Computed values

formula; system; functional; remark; result
monoclinic HfO2; Li(i) defect, net spin 0 μB at charge +1 and 1 μB at charge 0; HSE06; "one charge is never the lowest (negative U); from an extrapolated curve; such barriers missed their lab check, and real ones can be far lower"; "classical capture barrier from the configuration-coordinate curves (electron capture at charge +1) 0.08 eV; Marcus capture barrier (electron capture at charge +1) 0.10 eV"
diamond cubic Si; Pt(Si) defect, net spin 1 μB at charge +1 and 0 μB at charge 0; DD-r²SCAN; "the spin is unsure; the carrier changes its orbital on the way; from an extrapolated curve; such barriers missed their lab check, and real ones can be far lower"; classical capture barrier from the configuration-coordinate curves (hole capture at charge 0) 0.11 eV